Q: What does DFT (PBEsol) give for a neutral Ga-on-As antisite defect (site 4 of 4) in As₄B₅Ga₃N₄ (#8) (supercell size: 32 atoms, reference: pure elements)?
A: The defect formation energy is 0.02 eV.